crystal; space group; system; functional; remark; result; measured
KBiTe2; R-3m; +0.8% biaxial strain in the (0001) plane; GGA-PBE; doubtful; hole mass (harmonic mean over directions) 1.037 m_e; -
InAlO3; R32; -; LDA; -; "lowest optical phonon at the zone centre (negative if imaginary) 155.5 cm⁻¹; mean electronic relative permittivity 4.038; long-wavelength refractive index (mean over directions) 2.010; birefringence (extraordinary less ordinary index) -0.077"; -
Ni3Cu3InSn; No. 25; at the lattice parameters of Ni3Au3InSn; AM05; -; computed band gap 0.00 eV; -
alpha-cristobalite-like CO2; -; -; GGA-PBEsol; -; "lowest optical phonon at the zone centre (negative if imaginary) 159.3 cm⁻¹; mean electronic relative permittivity 3.309; long-wavelength refractive index (mean over directions) 1.819; birefringence (extraordinary less ordinary index) 0.004"; CO2 (cubic): refractive index 1.4 (at 589 nm, solid CO2)
ZnSiO3; No. 12; uniaxial strain ε = +1% along [010]; rigid-ion Morse (force field); doubtful: it relaxed to a cell whose proportions differ from the given one's by over 8%; lowest optical phonon at the zone centre (negative if imaginary) 103.8 cm⁻¹; -
YGa2Al3N6; P3m1; +1% biaxial strain in the (11-20) plane; HSE06@PBE; -; computed smallest direct gap 3.182 eV; -
CoPdNi; No. 156; -; PW91; -; "density of states within about 0.2 eV of the Fermi level 1.187 states/eV per atom; mean Fermi velocity 3.097 10⁵ m/s; spin polarisation near the Fermi level -71.39 %; largest spin moment on one atom 1.857 μB"; -
ScAlO3; R3m; -; PBE+D3(BJ); -; electron effective mass 0.75 electron masses; -
Ge3Si3N8; No. 146; uniaxial strain ε = -3.6% along [0001]; revTPSS; -; electron effective mass 0.36 electron masses; -
TiSiO4; No. 216; at p = 6 GPa; BLYP; -; computed smallest direct gap 4.438 eV; -
Ca4ZrO6; No. 167; -; GGA-PBEsol; -; volume 13.5 Å³ per atom; -
ZnGeSe2; R-3m; -; GGA-PBE; -; density of states within about 0.2 eV of the Fermi level 0.133 states/eV per atom; -
PbWS2Te2; No. 156; -; rev-vdW-DF2; -; formation energy -0.26 eV per atom; -
HgNO3; No. 160; -; MACE-MPA-0 (machine-learned potential); doubtful: it relaxed to a cell whose proportions differ from the given one's by over 8%; lowest optical phonon at the zone centre (negative if imaginary) -139.8 cm⁻¹; -
CdPbS2; P3m1; on the lattice of CdHgS2; GGA-PBE; without LO-TO splitting; highest zone-center phonon 320 cm⁻¹; -
V2CSi; R-3m; +2.25% biaxial strain in the (0001) plane; PW91; doubtful: the average over energy may be far from the value at the Fermi level itself, and can even change the other way; density of states within about 0.2 eV of the Fermi level 1.035 states/eV per atom; -